Simulation summary

AgCl6CsKSb (F-43m, no. 216); DFT-PBEsol; volumetric mass density: 3.496 g/cm³; average nearest-neighbour interatomic distance: 2.849 Å; cell parameter a: 10.53 Å; mean interatomic distance between cesium and its 12 nearest neighbouring atoms: 3.722 Å; mean interatomic distance between potassium and its 12 nearest neighbouring atoms: 3.722 Å
rock salt InTe, (001) facet, 12.3 Å thick; DFT-PBE; work function: 4.3 eV
Sc2YN3 (I4/mmm), (110) surface, 4.6 Å film; DFT-PBEsol; calculated band gap: 0.3 eV
β-Ga2O3, (110) facet, 6.0 Å thick; DFT-PBE; ionization energy: 7.2 eV